Q: What does r2SCAN+rVV10 give for antimony at the tellurium position (Sb_Te) in MoSeTe in #187 (1/8 substitution) (remark: doubtful: the moment doesn't fit the electron count, so bands are partly filled on this k-mesh)?
A: The total spin magnetic moment of the cell is 0.750 Bohr magnetons and the largest single-site spin moment (m_max) is 0.102 Bohr magnetons.

Q: What does DFT-PBEsol give for gallium at the zinc position (Ga_Zn) in Ti₂ZnCdO₆ in #146 (1/4 substitution) (remark: doubtful)?
A: The total spin magnetic moment of the cell is 0.996 Bohr magnetons.

Task: estimate the HSE03 result for chlorine at the sulfur position (Cl_S) in a sheet of germanium(II) sulfide (1/16 substitution) (remark: doubtful).
Answer: total spin magnetic moment of the cell 1 Bohr magnetons

Task: estimate the r2SCAN+rVV10 result for carbon at the nitrogen position (C_N) (site 1 of 2) in boron nitride in #187 (1/24 substitution).
Answer: total spin magnetic moment of the cell 1 Bohr magnetons and largest single-site spin moment (m_max) 0.231 Bohr magnetons

Task: estimate the DFT-PBE result for a neutral Si vacancy (4-fold site) in Ge2SiN4 in R3m (28-atom cell) (remark: doubtful: the moment doesn't fit the electron count, so bands are partly filled on this k-mesh).
Answer: total spin magnetic moment of the cell 0.692 Bohr magnetons and largest single-site spin moment (m_max) 0.177 Bohr magnetons

Q: What does DFT (LDA) give for zirconium at the yttrium position (Zr_Y) in M-yttrium orthotantalate (1/4 substitution) (remark: doubtful)?
A: The total spin magnetic moment of the cell is 0.259 Bohr magnetons.

Q: What does DFT-PBE give for a neutral missing silicon atom (V_Si) (site 2 of 2) in InSi₂TaO₈ in #119 (periodic cell with 36 atoms)?
A: The total spin magnetic moment of the cell is 4.001 Bohr magnetons and the largest single-site spin moment (m_max) is 0.630 Bohr magnetons.

Q: What does DFT-PBEsol give for a neutral S vacancy (site 1 of 6) in LiScS2 in P3m1 (36-atom cell)?
A: The total spin magnetic moment of the cell is 0.000 Bohr magnetons and the largest single-site spin moment (m_max) is 0.000 Bohr magnetons.

Task: estimate the DFT-PBE result for copper at the magnesium position (Cu_Mg) in HfMgSi₂O₇ in #5 (1/4 substitution).
Answer: total spin magnetic moment of the cell 1 Bohr magnetons and largest single-site spin moment (m_max) 0.640 Bohr magnetons

Q: What does DFT-r2SCAN give for gold at the lead position (Au_Pb) in B1 lead monoselenide (1/16 substitution) (remark: doubtful: the moment doesn't fit the electron count, so bands are partly filled on this k-mesh)?
A: The total spin magnetic moment of the cell is 0.524 Bohr magnetons and the largest single-site spin moment (m_max) is 0.089 Bohr magnetons.

Task: estimate the DFT-HSE06 result for arsenic at the selenium position (As_Se) (site 1 of 3) in SnHfSSe₃ in #156 (1/12 substitution) (remark: doubtful).
Answer: total spin magnetic moment of the cell 0.000 Bohr magnetons and largest single-site spin moment (m_max) 0.000 Bohr magnetons

Task: estimate the DFT-PBE result for a neutral missing indium atom (V_In) (site 1 of 4) in AlIn₄Sb₅ in #8 (periodic cell with 30 atoms) (remark: doubtful: the moment doesn't fit the electron count, so bands are partly filled on this k-mesh).
Answer: total spin magnetic moment of the cell 0.772 Bohr magnetons and largest single-site spin moment (m_max) 0.045 Bohr magnetons

Task: estimate the SCAN result for a neutral missing rubidium atom (V_Rb) in rubidium hexafluorostannate(IV) in #147 (periodic cell with 27 atoms).
Answer: total spin magnetic moment of the cell 1 Bohr magnetons and largest single-site spin moment (m_max) 0.076 Bohr magnetons

Task: estimate the DFT-PBE result for a neutral arsenic self-interstitial (Asᵢ) in zinc-blende boron monoarsenide (periodic cell with 32 atoms) (remark: doubtful: the moment doesn't fit the electron count, so bands are partly filled on this k-mesh).
Answer: total spin magnetic moment of the cell 0.778 Bohr magnetons and largest single-site spin moment (m_max) 0.234 Bohr magnetons

Q: What does WC give for a neutral nitrogen self-interstitial (Nᵢ) in In₂ScYN₄ in #47 (periodic cell with 32 atoms)?
A: The total spin magnetic moment of the cell is 1 Bohr magnetons and the largest single-site spin moment (m_max) is 0.286 Bohr magnetons.

Q: What does DFT-r2SCAN give for a neutral chlorine self-interstitial (Clᵢ) in SnCs₂BrClI₄ in #107 (periodic cell with 36 atoms)?
A: The total spin magnetic moment of the cell is 0.924 Bohr magnetons and the largest single-site spin moment (m_max) is 0.203 Bohr magnetons.

Q: What does PBE+D4 give for a neutral missing barium atom (V_Ba) in barium disulfide in #15 (periodic cell with 24 atoms)?
A: The total spin magnetic moment of the cell is 1.998 Bohr magnetons and the largest single-site spin moment (m_max) is 0.120 Bohr magnetons.

Task: estimate the DFT-PBE result for Bi substituting for S (next to 4 Zn) in Cd2HgZn2S5 in R3m (6.67% Bi).
Answer: total spin magnetic moment of the cell 1.009 Bohr magnetons and largest single-site spin moment (m_max) 0.274 Bohr magnetons

Q: What does DFT-PBEsol give for titanium at the tantalum position (Ti_Ta) (site 1 of 2) in Ta₂AgLiO₆ in #146 (1/8 substitution) (remark: doubtful)?
A: The total spin magnetic moment of the cell is 1 Bohr magnetons and the largest single-site spin moment (m_max) is 0.240 Bohr magnetons.

Task: estimate the DFT-HSE06 result for bismuth at the sulfur position (Bi_S) (site 1 of 4) in Sn₃ZrS₄Se₄ in #156 (1/12 substitution) (remark: doubtful).
Answer: total spin magnetic moment of the cell 0.000 Bohr magnetons and largest single-site spin moment (m_max) 0.000 Bohr magnetons

Task: estimate the PBE+D3(BJ) result for Ca substituting for Li (next to 4 Bi and 4 Li) in cubic Li3Bi in Fm-3m (1 in 24) (remark: doubtful).
Answer: total spin magnetic moment of the cell 0.000 Bohr magnetons and largest single-site spin moment (m_max) 0.000 Bohr magnetons

Task: estimate the DFT-PBE result for a neutral missing germanium atom (V_Ge) in GeSi₂N₄ in #11 (periodic cell with 28 atoms).
Answer: total spin magnetic moment of the cell 3.942 Bohr magnetons and largest single-site spin moment (m_max) 0.679 Bohr magnetons

Task: estimate the DFT-PBE result for a neutral Rb interstitial in Cs2Rb2Cl3Br in Pmm2 (under +0.8% of biaxial strain in the (100) plane ({110} on the underlying tetragonal axes), 32-atom cell) (remark: doubtful: the moment doesn't fit the electron count, so bands are partly filled on this k-mesh).
Answer: total spin magnetic moment of the cell 0.750 Bohr magnetons and largest single-site spin moment (m_max) 0.038 Bohr magnetons

Task: estimate the DFT-PBE result for iron at the gallium position (Fe_Ga) in gallium monoarsenide in #156 (1/18 substitution) (remark: doubtful: the moment doesn't fit the electron count, so bands are partly filled on this k-mesh).
Answer: total spin magnetic moment of the cell 4.257 Bohr magnetons and largest single-site spin moment (m_max) 3.084 Bohr magnetons

Task: estimate the DFT-PBE result for a neutral missing indium atom (V_In) (site 1 of 3) in In₃ScO₆ in #146 (periodic cell with 30 atoms).
Answer: total spin magnetic moment of the cell 3 Bohr magnetons and largest single-site spin moment (m_max) 0.328 Bohr magnetons

Q: What does DFT (LDA) give for a neutral missing magnesium atom (V_Mg) (6-fold site) in TiZrMg₄O₈ in #12 (periodic cell with 28 atoms)?
A: The total spin magnetic moment of the cell is 2 Bohr magnetons and the largest single-site spin moment (m_max) is 0.560 Bohr magnetons.

Task: estimate the DFT (LDA) result for a neutral S vacancy (site 6 of 6) in ScTaS6 in Pm (32-atom cell) (remark: doubtful: the moment doesn't fit the electron count, so bands are partly filled on this k-mesh).
Answer: total spin magnetic moment of the cell 1.391 Bohr magnetons and largest single-site spin moment (m_max) 0.255 Bohr magnetons

Task: estimate the rVV10 result for iron at the molybdenum position (Fe_Mo) in MoWSSe₃ in #31 (1/4 substitution).
Answer: total spin magnetic moment of the cell 2 Bohr magnetons and largest single-site spin moment (m_max) 2.004 Bohr magnetons

Q: What does PBEsol+D3(BJ) give for antimony at the silicon position (Sb_Si) in SiSSe in #156 (1/9 substitution) (remark: doubtful)?
A: The total spin magnetic moment of the cell is 0.379 Bohr magnetons and the largest single-site spin moment (m_max) is 0.038 Bohr magnetons.

Task: estimate the DFT-PBE result for a neutral aluminum self-interstitial (Alᵢ) in NbTaAl₂Pb₄O₁₂ in #139 (periodic cell with 40 atoms) (remark: doubtful).
Answer: total spin magnetic moment of the cell 0.111 Bohr magnetons and largest single-site spin moment (m_max) 0.018 Bohr magnetons

Task: estimate the PBE+D3(BJ) result for arsenic at the oxygen position (As_O) in hafnium(IV) oxide in #164 (1/18 substitution).
Answer: total spin magnetic moment of the cell 0.926 Bohr magnetons and largest single-site spin moment (m_max) 0.278 Bohr magnetons

Q: What does DFT-r2SCAN give for a neutral missing cadmium atom (V_Cd) in ZnCd₃S₄ in #215 (periodic cell with 32 atoms) (remark: doubtful: the moment doesn't fit the electron count, so bands are partly filled on this k-mesh)?
A: The total spin magnetic moment of the cell is 0.917 Bohr magnetons and the largest single-site spin moment (m_max) is 0.119 Bohr magnetons.